First-principles data

crystal & system & functional & remark & Q$_{Bader}$ of O (ground state) [e] & q$_{Bader}$(O) with the core hole (hole charge included) [e] \\
\hline
hydroxylated monoclinic ZrO$_2$(001) surface (7.5 bridging OH/nm²) & surface O atom (bonded to H and 2 Zr, and to Hf of the adsorbate; 0.2 Å above the adsorbate-free surface's top heavy atom) beside the adsorbed product of the step O-HfCl3* + H2O → O-HfCl2(OH)* + HCl (earlier: HfCl4 binds at O-H and loses Cl as HCl), surface concentration Γ = 0.93 nm⁻² & r2SCAN on r2SCAN+rVV10 geometries & the product may have lower forms & -1.39 & -0.88 \\